Computed values

With r²SCAN, we obtain for tetragonal BaCu2Al9 (I4_1/amd) an imaginary part of the interband dielectric function at 3 eV of 14 and an imaginary part of the interband dielectric function at 5 eV of 4.4.
With r2SCAN+rVV10, we obtain for monoclinic CsTl2U3S8 (Cm) an effective mass of electrons along the crystallographic a axis of 1.1 mₑ and an electron effective mass along the b axis of 4.0 mₑ.
With r²SCAN, we obtain for monoclinic HfZr5P6 (C2/m) an imaginary part of the interband dielectric function at 0.5 eV of 38, an imaginary part of the interband dielectric function at 0.75 eV of 17, an imaginary part of the interband dielectric function at 1 eV of 13, an imaginary part of the interband dielectric function at 1.25 eV of 10, an imaginary part of the interband dielectric function at 1.5 eV of 7.5 and an imaginary part of the interband dielectric function at 2 eV of 6.8.
With HSE06, we obtain for Pd5Au6Sn (Immm) a calculated energy band gap of 0.00 eV.